At the HSE06 hybrid DFT level, a Si DB backed by three C atoms near the 4H-SiC(0001)/Al2O3 interface (0.8 Å into the 4H-SiC from interface 1, the Si face, (0001), of 4H-SiC against Al2O3, total charge 0, reaction: Si• + NH3 → Si-NH2 + H) (remark: one path at one site in one model; an end point may not be fully relaxed; the climb out of an intermediate well exceeds this barrier; more than one step, with one saddle converged; not checked against measurements) shows a reverse barrier of 1.16 eV. At the RPBE level, RuSi (Pm-3m) (in uniaxial strain normal to (111), lateral lattice held) (remark: not checked against measurements; in r2SCAN an instability sets in before the peak) shows a uniaxial-strain ideal strength σ_ideal at the first Cauchy stress maximum of 30.5 GPa and an engineering strain corresponding to the ideal tensile strength of 48 %. According to DD-PBE0 on r²SCAN geometries, Li interstitial in a-HfO2 (EF = E_CBM − Eg/2) (remark: not checked against measurements; a learned potential made the glass) has a minimum-energy charge state q of 1 e. According to PBE0-D3(BJ) on r²SCAN+rVV10 geometries, the reaction Al-O + CH3OH → Al-OCH3 + H-O of one molecule with one Al-O bond in LaAlO3 (amorphous) (one typical scissile bond of 1.75 Å, first coordination shell of the attacked Al: 4 O, of the leaving O: 2 Al, 2 La at 85°, 121° and 126° from the bond) (remark: the same calculation in r2SCAN+rVV10 missed its lab check on reaction energies; a learned potential made the glass; other bonds change too; the search is unsure in glasses with a metal; the attacked bond doesn't fully break) has an E(product) − E(empty glass) − E(free molecule) of 2.30 eV. At the HSE06 ΔSCF on r²SCAN+rVV10 geometries level, an N atom (in C8H26HfN4; bonded to 2 C and Hf; one of 2 alike) of reacted Hf(NMe2)4 (turned into C8H26HfN4 (with H2 from the slab, on O)) on amorphous Ta2O5 with 4.7 OH per nm² (coverage 0.79 per nm²) (remark: its lab check passed, but had no case like this; one small patch, and a learned potential made the glass; the surface is metastable, as it has a lower form; other products may be lower) shows a N 1s binding energy (referenced to the vacuum level of the adsorbate-free surface, calibrated to one measured line) of 402.78 eV. At the r²SCAN+rVV10//rev-vdW-DF2 level, the reaction Mo(CH2CHCH2)Cp(CO)2* → Mo(cyclo[CCHCHCHCH])(CH2CHCH2)(CO)2* + H* on Mo(321) precovered with 10.8 H per nm² (1.67 nm² of surface per periodic cell) (remark: the same calculation in rev-vdW-DF2 missed its lab check on clean surfaces' barriers; an adsorbate's ring lies on the surface, and has nearly left its metal; the barrier may be too high, as the path starts above the reactants' lowest state; the barrier may be too low, as DFT didn't follow the whole path) shows a forward activation barrier from the adsorbed reactant of 1.03 eV. According to r²SCAN+rVV10, a freestanding ZrO2 membrane with (111) faces and 2 cation layers, derived from the polar oIII polymorph (Pca2_1) (46 Å² surface cell, each face with 4 O replaced at 2 F per O, polar along [001], faces identified by polarization as cut) (remark: not checked against measurements; the film left that phase as it relaxed, and what it became depends on the search; the phase may yet survive in DFT) has a mean cation–F bond length for 3-coordinate F on the negatively polarized surface of 2.23 Å and a mean Bader charge qB of fluorine with 3 cation neighbours at the negatively polarised face of -0.79 e. According to r²SCAN+rVV10, an isolated Re adatom on an α-Al2O3(0001) slab hydroxylated to 15.3 bridging OH per nm² (adsorbed without reacting with the surface) (remark: this method missed its lab check) has an energy required to remove the adatom from the surface to vacuum as a free atom of 0.78 eV.